Simulation summary

| crystal | space group | system | theory | remark | average electronic part of the relative permittivity | mean long-wavelength refractive index | measured |
|---|---|---|---|---|---|---|---|
| PbCdSeTe | No. 115 | - | GGA-PBEsol | doubtful | 8.888 | 2.981 | - |
| Ag2BiGaS4 | No. 121 | - | GGA-PBEsol | doubtful | 8.775 | 2.962 | - |
| IGZO (InGaZnO4) | No. 160 | - | GGA-PBEsol | doubtful | 4.589 | 2.142 | InGaZnO4 (phase not stated): electronic permittivity 3.6 |
| SrAg2S2 | No. 139 | - | GGA-PBEsol | doubtful | 9.032 | 3.005 | - |
| YTa3O9 | No. 62 | on the lattice of LaTa3O9 | r²SCAN | - | 5.074 | 2.252 | - |
| Sc3In2N5 | Immm | - | GGA-PBEsol | doubtful | 9.892 | 3.145 | - |
| PbAuF5 | No. 2 | - | GGA-PBEsol | doubtful | 3.709 | 1.926 | - |
| C7H5N3S6 | No. 2 | - | r²SCAN | doubtful | 4.880 | 2.209 | - |